Computed values

antipolar orthorhombic Pbca Hf0.5Zr0.5O2 with a lanthanum cation fraction of 12.5% and a compensating oxygen-vacancy concentration of 3.12% of O sites, in-plane cell vectors of the polar phase's (111) plane scaled by 0% biaxial strain, own orientation of lowest energy, one special quasi-random Hf14Zr14La4O62 cell by r2SCAN (remark: not checked against measurements) → shortest axis of the pseudocubic unit cell 5.095 Å, middle pseudocubic lattice parameter 5.186 Å, longest cell edge in the pseudocubic setting 5.303 Å
P42/nmc tetragonal ZrO2:(La,H), La on 3.12% of cation sites, H on 1.56% of anion sites, fully relaxed Zr31LaO63H supercell, one special quasi-random structure by LDA (remark: not checked against measurements) → shortest axis of the pseudocubic unit cell 5.048 Å, middle pseudocubic lattice parameter 5.048 Å, longest cell edge in the pseudocubic setting 5.127 Å
La- and Ta-codoped o-ZrO2 (Pca2₁), La at 6.25% and Ta at 6.25% of the cation sublattice, in-plane cell vectors of the polar phase's (001) plane scaled by -2% biaxial strain, own orientation of lowest energy, one special quasi-random Zr28La2Ta2O64 cell by r2SCAN (remark: not checked against measurements) → shortest axis of the pseudocubic unit cell 5.005 Å, middle pseudocubic lattice parameter 5.202 Å, longest cell edge in the pseudocubic setting 5.329 Å
antipolar o-phase (Pbca) of ZrO2 in which N replaces 3.12% of the host anions and charge-balancing vacancies take up 1.56% of the O sublattice, clamping: polar-phase (001) plane at +2% biaxial strain, orientation: lowest in energy for this phase, cell: Zr32O61N2 by r2SCAN (remark: not checked against measurements) → shortest axis of the pseudocubic unit cell 4.979 Å, middle pseudocubic lattice parameter 5.176 Å, longest cell edge in the pseudocubic setting 5.387 Å